Computed values

* orthorhombic Ba2PdSi (Amm2, #38): r2SCAN E_form -0.58 eV atom⁻¹
* cubic MoMnCo2 (Fm-3m, #225): r2SCAN E_form -0.07 eV atom⁻¹
* monoclinic PtGeSe3 (C2/m, #12): r2SCAN+rVV10 E_form -0.34 eV atom⁻¹
* monoclinic PbAc2CoO6 (P2_1/c, #14): r2SCAN+U E_form -2.50 eV atom⁻¹
* Y3Co7Ni2 (R-3m): r2SCAN E_form -0.13 eV atom⁻¹
* monoclinic Rh5Pt12Ag (C2/m, #12): r2SCAN E_form 0.00 eV atom⁻¹
* rhombohedral Cs2Cu2IrO6 (R-3m, #166): r2SCAN E_form -1.01 eV atom⁻¹
* triclinic C10H11AuIN3 (P-1, #2): r2SCAN+rVV10 E_form -0.01 eV atom⁻¹
* monoclinic Ag2MnCr2Se6 (C2/m, #12): r2SCAN E_form -0.59 eV atom⁻¹
* monazite-type NdAsO4: r2SCAN E_form -2.56 eV atom⁻¹
* orthorhombic SrFe4Sn6 (Fmm2, #42): r2SCAN E_form -0.01 eV atom⁻¹
* tetragonal Zr2Pd9Zn (P4/mmm, #123): r2SCAN E_form -0.70 eV atom⁻¹